{"formula": "GeBi2Te4", "case": "isolated sheet, -0.8% in-plane uniaxial strain perpendicular to the shortest lattice vector", "xc": "PBE", "avg. NN distance rNN [Å]": 3.039, "thickness excluding van der Waals radii [Å]": 11.09, "minimum first-shell coordination distance d_min of Ge [Å]": 3.013, "longest Ge bond length in the first coordination shell [Å]": 3.020, "in-plane lateral strain [%]": 0.181}
{"formula": "CdPbO2", "case": "isolated sheet, strained -2% along both in-plane axes", "xc": "PBEsol", "avg. NN distance rNN [Å]": 2.201, "thickness excluding van der Waals radii [Å]": 1.803, "minimum first-shell coordination distance d_min of Pb [Å]": 2.334, "longest Pb bond length in the first coordination shell [Å]": 2.334}
{"formula": "CrN", "sg": "I4/mmm", "case": "+2.4% biaxial strain in (100), no Poisson relaxation", "xc": "PBEsol", "avg. NN distance rNN [Å]": 2.064, "minimum first-shell coordination distance d_min of N [Å]": 2.064, "longest N bond length in the first coordination shell [Å]": 2.078}
{"formula": "MoS2", "case": "isolated sheet, uniaxially strained by +0.75% along a shortest lattice vector", "xc": "PBEsol", "avg. NN distance rNN [Å]": 2.389, "thickness excluding van der Waals radii [Å]": 3.113, "minimum first-shell coordination distance d_min of Mo [Å]": 2.389, "longest Mo bond length in the first coordination shell [Å]": 2.395, "in-plane lateral strain [%]": -0.175}
{"formula": "ordered Sr0.5Ca0.5ZrO3", "sg": "Cmmm", "case": "using the BaCaZr2O6 cell parameters", "xc": "r2SCAN", "avg. NN distance rNN [Å]": 2.204, "average distance from the Sr site to its 8 nearest neighbors [Å]": 2.762}
{"formula": "AgCuNiBi", "sg": "F-43m", "case": "using the AgCuNiSn cell parameters", "xc": "PBE", "avg. NN distance rNN [Å]": 2.727, "average distance from the Bi site to its 8 nearest neighbors [Å]": 2.727}
{"formula": "Ta2Ti3Si", "sg": "P63/mmc", "case": "using the Ta2V3Si cell parameters", "xc": "PBEsol", "avg. NN distance rNN [Å]": 2.560, "average distance from the Ti site to its 6 nearest neighbors [Å]": 2.476}
{"formula": "Hf3CN2", "sg": "Immm", "case": "on the lattice of Nb3CN2", "xc": "PBE", "avg. NN distance rNN [Å]": 2.213, "average distance from the Hf site to its 6 nearest neighbors [Å]": 2.223}
{"formula": "ordered Ga0.5Al0.5P0.875As0.125", "sg": "P3m1", "case": "ε = +1% along [0001], all other strain components zero", "xc": "PBEsol", "avg. NN distance rNN [Å]": 2.374, "minimum first-shell coordination distance d_min of P [Å]": 2.370, "longest P bond length in the first coordination shell [Å]": 2.393}
{"formula": "AgCu", "sg": "P4/mmm", "case": "ε = +3% along [001], all other strain components zero", "xc": "r2SCAN", "avg. NN distance rNN [Å]": 2.754, "minimum first-shell coordination distance d_min of Ag [Å]": 2.754, "longest Ag bond length in the first coordination shell [Å]": 2.774}
{"formula": "RuFe5Pt2", "sg": "Cmmm", "case": "+1.5% shear, axes [100] and [010]", "xc": "PBE", "avg. NN distance rNN [Å]": 2.623, "minimum first-shell coordination distance d_min of Pt [Å]": 2.620, "longest Pt bond length in the first coordination shell [Å]": 2.697}
{"formula": "AuAgPd2In2", "sg": "P-6m2", "case": "using the AuAgCu2In2 cell parameters", "xc": "PBE", "avg. NN distance rNN [Å]": 2.747, "average distance from the Pd site to its 14 nearest neighbors [Å]": 3.029}
{"formula": "LN-type ZnSnO3", "case": "using the MnSnO3 cell parameters", "xc": "PBEsol", "avg. NN distance rNN [Å]": 2.038, "average distance from the Zn site to its 6 nearest neighbors [Å]": 2.190}
{"formula": "IrMoO5", "sg": "Pmma", "case": "+2.4% shear strain between [001] and [010]", "xc": "r2SCAN", "remark": "doubtful: the cell may not be fully relaxed", "avg. NN distance rNN [Å]": 1.892, "minimum first-shell coordination distance d_min of O [Å]": 1.840}
{"formula": "GeSi2C3", "sg": "I-4m2", "case": "on the lattice of PbSi2C3", "xc": "PBEsol", "avg. NN distance rNN [Å]": 1.999, "average distance from the Ge site to its 4 nearest neighbors [Å]": 2.059}
{"formula": "PtVGeSi", "sg": "Pm", "case": "+3% biaxial strain in the (001) plane, other dimensions held", "xc": "PBEsol", "avg. NN distance rNN [Å]": 2.505, "minimum first-shell coordination distance d_min of Pt [Å]": 2.400, "longest Pt bond length in the first coordination shell [Å]": 3.358}